First-principles data

Ni (Fm-3m, no. 225), fully relaxed (111)[11-2] shear deformation by DFT (PBEsol) => shortest Ni-Ni distance (among the unstrained crystal's neighbours, at the highest stress) 2.41 Å, longest Ni-Ni distance (among the unstrained crystal's neighbours, at the highest stress) 2.62 Å
Σ3 (111)[1-10] symmetric tilt grain boundary of CsCl-structured NiAl with substitutional Ni on Al sites, GB solute coverage = 1.76 atoms nm⁻² by r2SCAN meta-GGA => shortest Ni-Ni distance 2.34 Å, shortest Ni-Al distance 2.73 Å, Bader charge of the Ni solute -0.23 e, expansion normal to the boundary, relative to the clean one -0.02 Å
Σ59 (7-13)[11-2] symmetric tilt grain boundary in fluorite NiSi2 by r2SCAN meta-GGA => shortest Ni-Ni distance 2.60 Å, shortest Ni-Si distance 2.20 Å, shortest Si-Si distance 2.37 Å
nickel phosphide Ni₅P₄ (P6₃mc, no. 186) by rev-vdW-DF2 => shortest Ni-Ni distance 2.467 Å, shortest Ni-P distance 2.160 Å, shortest P-P distance 2.199 Å